Simulation summary

According to BEEF-vdW on rev-vdW-DF2 geometries, an ordered monolayer of the amine C4H11N (R-NH2 → RNH2*, R = butyl) on bare CoSi2(111), ending in a Si-Co-Si trilayer (coverage 3.28 molecules nm⁻², 2 per surface cell) (remark: not checked against measurements) has a φ (uncoated substrate) of 5.37 eV.
At the LAK on r2SCAN geometries level, a Zn atom (neighbours O at 1.94, 2.01 and 2.05 Å; H at 1.64 Å; nearest metal In at 3.10 Å; 1.64 Å from the defect) at an O vacancy with one H 4.0 Å away (charge -1; as H on metal; the missing O was bonded to 2 In and 2 Zn; the metals nearest to the vacant site are Ga at 1.6 Å, In at 1.6 Å, Zn at 2.1 Å, Ga at 3.2 Å and Zn at 3.4 Å) in amorphous 3:1:1 indium-gallium-zinc oxide (remark: such values missed their lab check; a learned potential made the glass; it may ionize in a larger cell; metals trap two of the electrons, and in HSE06 such forms are almost never as stable as charge +1; the sign means little, as η is near 1) shows a C_Q (e²qQ/h) of ⁶⁷Zn of 19.0 MHz and an electric field gradient asymmetry parameter of 0.91.
According to optB88-vdW//rev-vdW-DF2, AlCl3* → AlCl2* + Cl* on Al/Cu-terminated η2-CuAl(001) (axes b < c < a) (remark: this method puts whole depositions too far uphill) has a reaction energy E_rxn, non-interacting separate adsorbates of 0.13 eV.
At the r2SCAN ΔSCF on r2SCAN+rVV10 geometries level, an N atom (bonded to 2 C and Zr; N-C 1.45 to 1.46 Å, N-Zr 2.08 Å) of intact adsorbed Zr(NEtMe)4 on adsorbate-free Cu(111) (adsorbate coverage of 0.67 per nm²) (remark: not checked against measurements) shows an initial-state part of the N 1s shift (relative to N bonded to 2 C and Zr in gaseous Zr(NEtMe)4, after adding the adsorbate-free surface's work function) of 1.52 eV.
According to r2SCAN, a substitutional vanadium impurity at the gallium site in β-gallium(III) oxide (Ga site in a shell of 6 O, mean radius 2.00 Å, charge states +1 and 0 with net moments of 1 μB and 2 μB respectively) (remark: this method missed its lab check) has an E(+/0) - E_VBM of 1.88 eV and an E_CBM - E(+/0) of 1.14 eV.
According to r2SCAN, a Zn atom (bonded to 4 O; 2.88 Å from the defect) at interstitial H (charge +1; as a hydroxyl; nearest metals Zn at 2.3 Å, Zn at 2.4 Å, In at 2.7 Å, Zn at 2.9 Å and In at 2.9 Å) in amorphous ternary oxide containing indium and zinc in a mole ratio of 2 to 1 (remark: such values missed their lab check; a learned potential made the glass) has a C_Q (e²qQ/h) of ⁶⁷Zn of -21.6 MHz and an electric field gradient asymmetry parameter of 0.23.
At the ωB97M-V/SMD//B3LYP-D4 with no outer waters level, aqueous [Al(C9H6NO)(H2O)4]²⁺ (octahedral, singlet, ligand bound by 1 phenolic O and 1 ring N; ligand, in any protonation state: 8-hydroxyquinolinate) shows an intrinsic atomic orbital partial charge on aluminum of 1.50 e, an intrinsic atomic orbital charge on the 8-hydroxyquinolinate ligand of -0.40 e, a mean net charge per inner-sphere water molecule in the intrinsic atomic orbital basis of 0.22 e and a highest IAO charge on any H atom of 0.458 e.
At the HSE06 on r2SCAN geometries level, an O atom (bonded to 1 In and 3 Zn; 2.41 Å from the defect) at an O vacancy with one H 3.2 Å away (charge -1; as H on metal; the missing O was bonded to 4 Zn; the metals nearest to the vacant site are Zn at 1.5 Å, Zn at 1.6 Å, Zn at 2.0 Å, Zn at 2.7 Å and Zn at 3.2 Å) in amorphous ternary oxide containing indium and zinc in a mole ratio of 1 to 3 (remark: such values missed their lab check; a learned potential made the glass; it may ionize in a larger cell; metals trap two of the electrons, and in HSE06 such forms are almost never as stable as charge +1) shows an oxygen-17 quadrupolar coupling C_Q of -2.20 MHz.
According to transition-state theory on HSE06-D3(BJ)//r2SCAN+rVV10, the reaction CH3* + H* → CH4(g) (recombinative desorption) at two bonded surface atoms (Ga-CH3 and N-H) on otherwise clean GaN(10-10), with one Mg atom in the nearest like top site that isn't bonded to the site (1.32 nm² cell) (remark: r2SCAN+rVV10 missed its lab check on barriers) has a log10 of the rate constant in s⁻¹ at 700 °C of 1.8, a log10 of the rate constant in s⁻¹ at 900 °C of 3.7 and a log10 of the rate constant in s⁻¹ at 1100 °C of 5.1.
According to r2SCAN, an O atom (bonded to 1 Ga and 2 Zn; to 1 Ga and 3 Zn without the defect; 2.84 Å from the defect) at an O vacancy holding one H (charge +1; as H on metal; the missing O was bonded to 1 Ga and 3 Zn; nearest metals Zn at 1.9 Å, Zn at 1.9 Å, Ga at 2.4 Å, Zn at 3.0 Å and Ga at 3.4 Å) in amorphous 1:3:2 indium-gallium-zinc oxide (remark: such values missed their lab check; a learned potential made the glass) has an oxygen-17 quadrupolar coupling C_Q of 5.32 MHz and an electric field gradient asymmetry parameter of 0.44.
According to r2SCAN, silver in an interstitial position (Ag(i)) in cubic lanthana (remark: the spin is unsure; a lower state may be missing) has a number of unpaired electrons in the +2 charge state of 1, a number of unpaired electrons in the +1 charge state of 0.0, a number of unpaired electrons in the -1 charge state of 0.0 and a m_loc(Ag), q = +2, PAW-sphere projection of 0.28 Bohr magnetons.
According to LAK ΔSCF on r2SCAN geometries, an added O atom (bonded to 3 W at 1.99 to 2.13 Å; 1.2 Å outside the electrode's outer plane) at interstitial O (1.2 Å outside the electrode's outer plane) in a stack of amorphous SiO2 sandwiched between W(110) electrodes with 1.8 additional O atoms/nm² (remark: atoms' shifts narrowly missed their lab check; one small model of the interface; the stack has a lower, rebuilt form; the oxide's binding energies are probably too high) has an O 1s XPS peak position in binding energy (EF = 0, calibrated to one measured peak) of 530.33 eV.
At the r2SCAN level, the 14 O atoms (those within 4 Å of the defect) at an O vacancy with one H 2.8 Å away (charge -1; as H on metal; the missing O was bonded to 3 Ga; the metals nearest to the vacant site are Ga at 1.5 Å, Ga at 1.6 Å, Ga at 2.5 Å, Zn at 3.3 Å and Zn at 3.7 Å) in amorphous ternary oxide containing gallium and zinc in a mole ratio of 1 to 2 (remark: not checked against measurements; a learned potential made the glass; metals trap two of the electrons, and in HSE06 such forms are almost never as stable as charge +1; without the cell's charged background, about 0.2 eV higher per unit of positive charge) shows an average O 1s XPS binding-energy shift (initial-state approximation, referenced to the same atoms without the defect) of -0.27 eV.
According to rev-vdW-DF2, antimony(III) telluride (Sb2Te3) (R-3m, rhombohedral) (tetradymite structure, shear strain on (0001) toward [2-1-10] with the other five stress components relaxed) (remark: the same calculation in r2SCAN+rVV10 missed its lab check) has an ideal shear strength τ_max (first peak of true stress vs. strain) of 0.72 GPa.
At the HSE06 ΔSCF on r2SCAN+rVV10 geometries level, an O atom (in C5H2F6O2; bonded to H and C; accepting an H bond from O, donating an H bond to O) of reacted hexafluoroacetylacetone (enol) (turned into C5H3F6O3 (with OH from the slab, on Ge)) on OH- and H-passivated Ge(100)-2×1 (one of each per dimer, OH lining one side of the row and H the other) (adsorbate coverage of 0.78 per nm²) (remark: not checked against measurements; other products may be lower) shows a core-level O 1s binding-energy shift relative to O bonded to H and C in gaseous Hhfac of -2.10 eV.
At the HSE06//r2SCAN+rVV10 level, diamond(100)-(2×1), with one H on each dimer atom, after replacing 1.0 H per nm² by Br (periodic surface cell, 1.01 nm² in area) (remark: r2SCAN+rVV10 missed its lab check on level shifts) shows a vacuum level offset between the modified and unmodified surfaces (modified minus unmodified), referenced to the bulk-like region of the slab of 0.48 eV.
At the r2SCAN+rVV10 on rescaled r2SCAN geometries level, B trapped at a vacancy of Ta in TaN (P-62m) (the lowest of the inequivalent Ta sites) (remark: not checked against measurements; includes the vacancy's move to another kind of site) shows a base-10 logarithm of the number of vacancies per host atom needed to bind half of the boron atoms at 100 °C of -33.9, a base-10 logarithm of the number of vacancies per host atom needed to bind half of the boron atoms at 400 °C of -18.9 and a base-10 logarithm of the number of vacancies per host atom needed to bind half of the boron atoms at 800 °C of -11.9.
According to ωB97X-D3(BJ), the activated complex of the bimolecular gas-phase abstraction in which SiH2I2 and SiCl3 react to form SiH2I and SiCl3I (doublet PES) has an abs(ν_imag) of 122 cm^-1, a Hirshfeld charge of the first reactant fragment of 0.02 e and a spin density summed over the first reactant's atoms of 0.58.
According to r2SCAN on HSE06 geometries, a defect pair of a substitutional silicon impurity at the hafnium site and copper in an interstitial position (Si(Hf)–Cu(i)) in monoclinic hafnia (P21/c, monoclinic) (charge +2, spin 1/2, about C1 symmetry, nucleus: Cu with 5 O at 1.91 to 2.24 Å, 1 Si at 2.52 Å and 1 Hf at 2.74 Å, part of the defect and with the most spin) (remark: transition-metal guests' couplings missed their lab check; much of the isotropic part may be the PAW potential's error; the orbital term is left out, and may be large) has an isotropic hyperfine coupling constant a_iso for ⁶³Cu of -293 MHz.
At the HSE06 level, O interstitial near the amorphous HfO2/amorphous InGaZnO4 interface (0.8 Å deep in amorphous HfO2 measured from interface 2, 0 state with 1 Hf, 1 In and 1 O neighbours, -2 state with 3 Hf and 1 In neighbours) (remark: one site in one model) shows a total spin magnetic moment (q = -1) of 1 Bohr magnetons, a shortest bond length of the O atom, to In, charge state -1 of 2.107 angstrom, an IAO atomic charge of O for the defect in charge state -1 of -0.61 e and a Hirshfeld spin moment of the O atom carrying the most spin, charge state -1 of 0.48 Bohr magnetons.
According to r2SCAN, B on Be's site next to B on Be's site in wurtzite BeO (P63mc) (charge -2, C1 symmetry, atom: the defect's B with the longer distance to its nearest O, with 2 O, 1 B and 1 Be as neighbours) has a largest principal self-force constant with all other atoms frozen of 50.0 eV/Å², an on-site IFC (intermediate axis, other atoms fixed) of 26.1 eV/Å² and an on-site IFC (softest axis, other atoms fixed) of 12.7 eV/Å².
At the ωB97X-D3(BJ) level, gaseous Ta(OH)4F shows a μ of 0.06 D.
According to harmonic transition-state theory on optB88-vdW//rev-vdW-DF2, splitting of Al(C2H5)2* into Al(C2H5)* + C2H5* on the mixed aluminum/ruthenium-terminated RuAl(110) surface (remark: the same calculation in rev-vdW-DF2 missed its lab check on barriers) has a 200 °C forward rate constant, log10(k/s⁻¹) of 12.3, a 300 °C forward rate constant, log10(k/s⁻¹) of 12.3, a 400 °C forward rate constant, log10(k/s⁻¹) of 12.3 and a log10 of the site-normalized backward rate constant in s⁻¹ at unit coverages, 300 °C of 10.4.
At the PBEsol on r2SCAN geometries level, interstitial Zn in amorphous Cu50Ta50 (initial guess: largest voids, structure relaxed, mean across sites) (remark: not checked against measurements; a learned potential made the glass) shows a heat of solution relative to bulk Zn of 0.31 eV and an E_sol at the saddle point of the easiest hop, referenced to bulk Zn of 1.17 eV.
According to B3LYP-D4/C-PCM with no outer waters, the aqueous [TeOCl(OH)2(H2O)]⁻ ion (dist. sq. pyramidal, mult. = 1) has a largest harmonic wavenumber of 3837 cm^-1.
At the rev-vdW-DF2 level, BCl2 adsorbed on the Rh(100) surface (remark: some starts fell apart, so it may be short-lived) shows a nearest surface Rh distance from adsorbate B of 2.09 angstrom, a nearest surface Rh distance from adsorbate Cl of 2.47 angstrom and a r_max(Cl–B), adsorbate-internal bonds of 2.01 angstrom.
At the DLPNO-CCSD(T)/CBS//B3LYP-D4 plus ωB97M-V/SMD solvation level, aqueous Si-O scission with OH⁻ as the etching species (SiF3-OSiH3 cluster for SiO2) (1 extra explicit H2O, 1 M etchant, associative mechanism) (remark: this method missed its lab check; the change with temperature is unreliable; with so few waters the barrier may be far off) shows a per-bond log10 TST rate (rate in s⁻¹) for 1 M etchant at T = 80 °C of 0.3.
According to r2SCAN, an O atom (bonded to 3 In and 1 Zn; 3.62 Å from the defect) at an O vacancy holding two H (charge 0; as two H on metals; the missing O was bonded to 2 Ga and 1 Zn; nearest metals Ga at 1.6 Å, Ga at 2.1 Å, Zn at 2.1 Å, Ga at 3.2 Å and In at 3.5 Å) in amorphous 10:1:1 indium-gallium-zinc oxide (remark: such values missed their lab check; a learned potential made the glass; includes a lasting rearrangement of the glass) has an oxygen-17 quadrupolar coupling C_Q of 1.42 MHz and an electric field gradient asymmetry parameter of 0.78.
According to ωB97M-V//ωB97X-D3(BJ), gaseous Ir(iPr-amd)(C2H4) (name: (N,N'-diisopropylacetamidinato)(ethylene)iridium) has an Ir 5d character of the orbital vacated on vertical ionization of 72 %, a N 2p character of the orbital vacated on vertical ionization of 21 % and a r_rms of the orbital vacated on vertical ionisation of 1.6 angstrom.
According to PBE0-D3(BJ)//ωB97X-D3(BJ), the reactant complex of the gas-phase protolysis Sc(Me-amd)3 + CH3OH → Sc(Me-amd)2(CH3O) + HMe-amd (singlet; HMe-amd: N,N'-dimethylacetamidine, Me-amd: N,N'-dimethylacetamidinate) (remark: not checked against measurements) has a ΔH_298 with respect to the isolated reactants of -47.7 kJ mol⁻¹.
According to r2SCAN, a substitutional iron impurity at the silicon site (FeSi) in silicon carbodiimide nitride (Si2CN4) (Aea2, orthorhombic) has a d_min(Fe–N), q = 0 of 1.84 angstrom, an off-centre displacement of the Fe atom at charge 0 of 0.14 angstrom, a d_min(Fe–N), q = -1 of 1.89 angstrom, an off-centre displacement of the Fe atom at charge -1 of 0.16 angstrom, a d_min(Fe–N), q = -2 of 1.94 angstrom and an off-centre displacement of the Fe atom at charge -2 of 0.25 angstrom.
At the r2SCAN+rVV10 level, a gain peak (mostly the N-H stretch of weakly hydrogen-bonded NH bonded to three Ti) in the infrared difference spectrum (after less before, reacting groups only, field normal to the surface, 20 cm-1 line width) of the step N-H* + MoO2Cl2 → N-MoO2Cl* + HCl on TiN(111), with a full layer of NH in the places of the next N (0.9 nm² cell) (remark: not checked against measurements; an idealized termination; the product may have lower forms) shows an IR intensity increase ΔI per cell, as one line of the same peak height of 46 km/mol.